Calculated properties

Migration of the phosphorus interstitial in Ta (space group Im-3m, No. 229) (p(PH3) = p(H2) = 1 bar, assuming a dilute solution and no compound formation) was studied in PBEsol + harmonic transition-state theory on rescaled r²SCAN geometries and vibrations (remark: not checked against measurements), where its base-10 logarithm of the permeability in atoms per meter per second at 100 °C equals 5.5 and its base-10 logarithm of the permeability in atoms per meter per second at 400 °C equals 13.5.

Within r²SCAN+rVV10, an unsupported (101) nanosheet comprising 5 cationic layers of t-Hf0.5Zr0.5O2 (P42/nmc) (orientation given in the axes of a 3.6 × 3.6 × 5.2 Å cell, Hf planes alternating with Zr planes, 3 HCl per surface, in-plane cell area 45 Å²) (remark: not checked against measurements; the bare film is only metastable; it may have no barrier to the lower form; sensitive to the arrangement of H; only metastable) is found to have an IE shift vs. bare film (from bulk Ev, avg. of both faces) of 0.86 eV.

Carbon-site indium in NbC (space group Fm-3m, No. 225) (chemical-potential range limited by precipitation of the pure elements or by vacancies forming spontaneously, without other compounds as competing phases) was studied in optB86b-vdW on r²SCAN geometries (remark: not checked against measurements), where its heat of solution of bulk indium at the Nb-rich limit equals 6.69 eV and its heat of solution of bulk indium at the C-rich limit equals 6.81 eV.

the aqueous cleavage of the Si-N bond of Si(OSi(OH)3)(OH)2-NHSiH3 (a cluster model of nitride with silica on it) by F⁻ with NH4⁺ (with 3 extra water molecules treated explicitly, 1 mol L⁻¹ preassembled etchant, via an associative pathway) was studied in LC-ωPBE-D3(BJ)/SMD//B3LYP-D4 (remark: this method missed its lab check), where its relative Gibbs energy of the pre-reactive complex (25 °C, separated reactants as zero) equals 3.3 kJ/mol, its Gibbs free energy of the first transition state (Si-F bond formation) relative to the separated reactants at 25 °C equals 48.2 kJ/mol, its Gibbs free energy of the first intermediate (adduct) relative to the separated reactants at 25 °C equals 16.5 kJ/mol, its G_rel of the 2nd TS (H transfer, 25 °C, reference: reactants at infinite separation) equals 39.6 kJ/mol, its Gibbs free energy of the second intermediate (adduct) relative to the separated reactants at 25 °C equals 15.2 kJ/mol and its relative free energy ΔG of the adduct INT3 at 25 °C with the separated reactants as reference equals 32.2 kJ/mol.

the reaction SiHF3* → SiHF2* + F* on Ir(100) was studied in harmonic transition-state theory on r²SCAN+rVV10//rev-vdW-DF2 (remark: the same calculation in rev-vdW-DF2 missed its lab check on barriers; the path may rise further; it probably has a faster way to split; only an estimate, as no saddle converged; a reactant or product has no intact minimum; further bonds break past the saddle), where its log10 of the backward rate constant in site⁻¹ s⁻¹ at 300 °C and unit coverages equals 11.7.

Within HISS, silicon-site carbon in beta-Si3N4 (μ_tot(q = +1) = 1 μB, μ_tot(q = 0) = 0 μB) is found to have a configuration-coordinate difference ΔQ between the q = +1 and q = 0 equilibrium geometries of 3.94 amu^½ Å and a maximum displacement of any atom between the q = +1 and q = 0 geometries of 0.68 Å.

In on Hf's site next to Ta on Hf's site in monoclinic HfO2 (space group P21/c) (charge +1, spin 1/2, about C1 symmetry, nucleus: Hf with 7 O at 2.04 to 2.23 Å, 2.23 Å from the atom with the most spin) was studied in PBEsol on HSE06 geometries, where its Voronoi spin population of the atom equals -0.009 electrons.

Within HISS, interstitial H near the interface of orthorhombic HfO2(100) on amorphous SiO2 (1.9 Å into the amorphous SiO2 from interface 1, bonded to 1 O at charge +1, bonded to 1 Si at charge -1) (remark: one site in one model; a metastable level in HSE06; the H stays a proton, with its electrons on the stack's own atoms; its depth differs with its charge; the same calculation in HSE06 missed its lab check) is found to have an E(0/-1) − Ev, orthorhombic HfO2 of 3.19 eV.

Within harmonic transition-state theory on rev-vdW-DF2, the reaction Rh(Me-amd)(CO)2* → Rh(CH3NC(CH3)NCH2)(CO)2* + H* on Rh(111) precovered with 6.4 CH3 per nm² (1.57 nm² cell, Me-amd: N,N'-dimethylacetamidinate) (remark: this method missed its lab check on clean surfaces' barriers; may be too fast, as any rise to the separated fragments isn't counted) is found to have a decadic logarithm of the forward rate coefficient in s⁻¹ at 200 °C of 4.6, a decadic logarithm of the forward rate coefficient in s⁻¹ at 300 °C of 6.1 and a decadic logarithm of the forward rate coefficient in s⁻¹ at 400 °C of 7.1.

Within HSE06 on r²SCAN+rVV10 geometries, tetragonal P42/nmc HfO2 with Pr substituting 6.25% of the cation sites and charge-compensating vacancies on 1.56% of the O sites (0 GPa, Hf30Pr2O63 quasirandom supercell, single configuration) (remark: not checked against measurements; the tetragonal cell is distorted, and is tetragonal only on average; 4f levels left out) is found to have a computed energy band gap (counting any defect levels) of 5.94 eV.

Within r²SCAN+rVV10, the reaction C-C + HBr → C-Br + H-C of one molecule with one C-C bond in hydrogenated amorphous carbon (a-C:H, 36 at.% H, C96H54 cell) (at one 1.58 Å bond picked for a low transition state, with the attacked C bonded to 1 H and 2 C, and the leaving C to 4 C at angles of 91°, 113° and 133° to the bond) (remark: the glass is a bond-switching model; the highest of 2 saddles) is found to have a ZPE correction to the barrier measured from the separated reactants (free gas and empty glass) of -0.04 eV.

Within ωB97M-V/SMD//B3LYP-D4 with 12 explicit outer waters, the aqueous equilibrium [ScCl(H2O)5]²⁺ + Cl⁻ ⇌ [ScCl2(H2O)5]⁺ (remark: this method missed its lab check; the method's mean absolute error on like measurements is 2.5 log units) is found to have a log₁₀ K_bind (25 °C) of -0.4 and a standard Gibbs free energy of reaction at 25 °C of 2.3 kJ/mol.

Within HSE06 at r²SCAN's lattice, the sulfur–carbon complex (S_N–C_N) in AlN (charge state +1, Cs symmetry) is found to have a ⟨d(C–Al)⟩ over 3 Al neighbors of the defect C of 1.934 Å.

the F-43m phase of GaP with Cd-for-Ga substitution at 6.25% of the Ga positions (doping level 1.5×10²¹ cm⁻³) (periodic neutral impurities, r2SCAN lattice of the undoped host, spin-orbit coupling neglected) was studied in TASK on r²SCAN geometries (remark: not checked against measurements), where its doping-induced shift of the lowest VBM-derived level equals -0.863 eV, its share of the valence-band-edge spectral weight in the lowest split level equals 7 %, its valence band edge shift due to doping (second split component from the bottom) equals 0.204 eV and its spectral weight of the second-lowest sublevel of the split valence band edge equals 90 %.

The oxygen–niobium complex (O_i–Nb_Zr) in baddeleyite (ZrO2) (charge -2, spin 1/2, about C1 symmetry, nucleus: Zr with 8 O at 2.08 to 2.52 Å, 3.39 Å from the atom with the most spin) was studied in PBEsol on HSE06 geometries, where its Voronoi spin population of the atom equals 0.009 electrons.

Within rev-vdW-DF2, an ordered monolayer of the alcohol C4H10O (R-OH → RO* + ½ H2, R = butyl) on clean Cu(100) (areal density 4.51 nm⁻², 2-molecule supercell) is found to have a number of gauche defects in the tails of 0 per cell, an avg. no. of bonds to substrate of 3 per molecule and a mean bond length between adsorbate O and surface Cu of 2.11 Å.

the transition state of the gas-phase reaction MoO2(acac)2 + SiH3NHSiH3 → MoO2(N(SiH3)2)(acac) + Hacac (singlet path; second reactant: a molecular model of an imide bridge; surface modeled: silicon nitride; Hacac: acetylacetone (enol), acac: acetylacetonate) was studied in ωB97X-V, where its bond-breaking Mo···O distance equals 2.20 Å, its MBO of the breaking Mo–O bond equals 0.34, its bond-breaking H···N distance equals 1.34 Å, its MBO of the breaking H–N bond equals 0.35, its bond-forming Mo···N distance equals 2.10 Å and its MBO of the forming Mo–N bond equals 0.68.

Within TASK, a regular Si-Si bond with added 2 H near the interface of SiO2 on relaxed Si0.25Ge0.75(001) (in the Si0.25Ge0.75, 0.7 Å away from interface 2) (remark: one site in one model; one charge is only metastable; the passivant doesn't stay bonded at the defect; the same calculation in HSE06 missed its lab check) is found to have a (+2/0) charge transition level above the VBM of Si0.25Ge0.75 of -2.03 eV.

gaseous GeMe3(OSiMe3) (name: trimethyl(trimethylsiloxy)germane) was studied in binary-encounter-Bethe (BEB) theory on G0W0 levels//ωB97X-D3(BJ) (remark: not checked against measurements), where its electron energy at the peak of the ionisation cross section equals 71 eV.

Cobalt on a lattice site in diamond (C) (μ_tot(q = -1) = 2 μB, μ_tot(q = -2) = 3 μB) was studied in r2SCAN meta-GGA, where its configuration-coordinate difference ΔQ between the q = -1 and q = -2 equilibrium geometries equals 0.76 amu^½ Å and its maximum displacement of any atom between the q = -1 and q = -2 geometries equals 0.09 Å.

the gas-phase silylation NbCl5 + SiH2Cl2 → Nb(SiHCl2)Cl4 + HCl was studied in ωB97X-D3(BJ) (remark: an atom bridges the metal and another atom in the product), where its r(Nb–Si) for the bond formed in the first product equals 2.55 Å, its Mayer bond index for the Nb-Si bond formed in the first product equals 0.91 and its Hirshfeld partial charge on the Nb atom of the first product equals 0.60 e.

Magnesium-site phosphorus in MgAl2O4 spinel (dopant-favourable growth limit, (Δμ_P, Δμ_Mg) = (0, -2.57) eV with respect to the elements) was studied in r²SCAN with HSE06 band edges (remark: an unsure finite-size correction; not checked against measurements), where its E_form at the VBM (q = +3) equals -8.79 eV and its ΔHf (EF = E_VBM + Eg/2) equals 1.99 eV.

Within harmonic transition-state theory on rev-vdW-DF2, the reaction Ni(CH2CHCH2)(Cp)* → Ni(Cp)* + CH2CHCH2* on Si-terminated NiSi2(111) precovered with 2.6 N(CH3)2 per nm² (periodic surface cell of 1.15 square nanometres) (remark: this method missed its lab check on clean surfaces' barriers; may be too fast, as any rise to the separated fragments isn't counted) is found to have a decadic logarithm of the forward rate coefficient in s⁻¹ at 200 °C of 10.2, a decadic logarithm of the forward rate coefficient in s⁻¹ at 300 °C of 10.8, a decadic logarithm of the forward rate coefficient in s⁻¹ at 400 °C of 11.2 and a log10 γ (reaction probability per gas-phase collision with the surface, no blocking by the layer, 300 °C) of 0.0.

the gas-phase insertion TiCl4 + GeH2 → Ti(GeH2Cl)Cl3 was studied in ωB97X-D3(BJ) (remark: the bond is only partly broken in the product), where its ΔS of reaction at 1 bar and 298 K equals -141.4 J/(mol K) and its ZPE contribution to the enthalpy of reaction equals 12.9 kJ/mol.

Within HSE06 hybrid DFT, interstitial H near the interface of amorphous Al2O3 on β-Ga2O3(-201) (4.3 Å into the β-Ga2O3 from interface 1, bonded to 1 O at charge +1, bonded to 2 Ga at charge -1) (remark: one site in one model; one charge is only metastable; this method missed its lab check; includes rebonding) is found to have a configuration-coordinate difference ΔQ between the +1 and -1 charge states of 4.9 amu^½ Å.

gaseous BCl2(hmds) (name: (bis(trimethylsilyl)amino)dichloroborane) was studied in PBE0-D3(BJ)//ωB97X-D3(BJ) (remark: not checked against measurements; the ion is at best metastable), where its vertical detachment energy of the anion equals 1.59 eV.

Within transition-state theory on rev-vdW-DF2//r²SCAN+rVV10, the reaction H2O → OH* + H* (dissociative adsorption) on bare TiN(100) surface (1.16 nm² simulation cell) (remark: r2SCAN+rVV10 missed its lab check on barriers; its electronic state is in doubt) is found to have a base-10 logarithm of the per-site rate (s⁻¹, per free site) of barrier crossing from the gas at 1 Torr and 200 °C of 4.7, a base-10 logarithm of the per-site rate (s⁻¹, per free site) of barrier crossing from the gas at 1 Torr and 300 °C of 4.3, a base-10 logarithm of the per-site rate (s⁻¹, per free site) of barrier crossing from the gas at 1 Torr and 400 °C of 4.0, a log10(k/s⁻¹) from the adsorbed state at 100 °C of 8.2, a log10(k/s⁻¹) from the adsorbed state at 200 °C of 9.0 and a log10(k/s⁻¹) from the adsorbed state at 300 °C of 9.5.

The scandium–arsenic complex (Sc_Ga–As_N) in GaN (charge +2, spin 1, about Cs symmetry, nucleus: Ga with 3 N at 1.89 to 1.91 Å and 1 As at 2.41 Å, 2.41 Å from the atom with the most spin, mean of 2 alike) was studied in r²SCAN on HSE06 geometries (remark: the isotropic part lacks core polarization; in a test radical the isotropic part was over 25% off the all-electron value), where its isotropic hyperfine parameter a(⁶⁹Ga) equals -67.3 MHz and its b(⁶⁹Ga) (axial hf term, A∥ = a + 2b) equals 12.4 MHz.

Within r²SCAN+rVV10, the ligand transfer F* + TiCl4 → Cl* + TiFCl3, which hands Cl to a top Ga atom (originally bonded to 3 F and 2 O; already with 2 Cl in place of as many F) on fluorinated β-Ga2O3(010), with 11.6 F per nm² (1.37 nm² cell) (remark: not checked against measurements; the ligand ends on another atom; the surface is metastable, as it has a lower form) is found to have an E_rxn, isolated reactants to isolated products of -0.54 eV.

Within rev-vdW-DF2//r²SCAN+rVV10, the etch step Cl(g) → Cl (on its neighbour Si), with the surface's C-Si (the named bond) parted (the first reaction of Cl• near the C-Si dimer bond of (*Si)2(*SiCl)CCl; C in place of the reacting Si atom) on mono-Cl-terminated Si(100)-(2×1) (one Cl bonded to each dimer atom) (in-plane supercell area: 1.18 nm2) (remark: r2SCAN+rVV10 missed its lab check on barriers; another bond may react more easily; semilocal DFT tends to lower or remove radicals' barriers; the etchant has already bound at the start; the saddle may be that of another motion; without the halogen atom's spin-orbit coupling) is found to have an apparent activation barrier relative to the separated reactants of -0.41 eV.

Within PBEsol + non-self-consistent spin-orbit coupling on rescaled r²SCAN geometries, an unsupported (0001) film with a thickness of 1.08 nm, made of Os (space group P63/mmc, No. 194) (slab of 5 atomic layers, ordered H adlayer (7.7 atoms/nm²) on the top surface, 300 K, transport along [1-100]) (remark: not checked against measurements) is found to have a ballistic Landauer conductance per width of 18.9 G₀/nm, a ballistic conductance per unit cross-sectional area of 1.36 ×10¹⁵ S/m², a ballistic conductance per unit area normalised by its bulk value of 1.25, a conductivity relative to bulk at the same constant relaxation time of 0.862 and a fraction of the adsorbate-free film's ballistic conductance along the same lattice direction of 0.903.

Within optB88-vdW//rev-vdW-DF2, Al(N(CH3)2)2(acac) adsorbed on Al-terminated NiAl(100) (acac: acetylacetonate) (remark: the same calculation in rev-vdW-DF2 missed its lab check) is found to have a ΔE_ads (negative for stable adsorption) of -4.27 eV and a formation energy E_f with respect to solid aluminum and gaseous CH4, H2O, NH3 and H2 of 2.06 eV.